Formula, System, Theory, Result
diamond cubic silicon, interstitial manganese, HSE06 hybrid DFT, Mn–Si nearest-neighbour bond length for charge +2 2.46 angstrom; Mn–Si nearest-neighbour bond length for charge +1 2.40 angstrom; Mn–Si nearest-neighbour bond length for charge 0 2.39 angstrom
zinc-blende Ge0.5Si0.5, manganese replacing germanium, r2SCAN meta-GGA, Mn–Si nearest-neighbour bond length for charge -2 2.35 angstrom; off-center displacement of Mn (charge state -2) 0.14 angstrom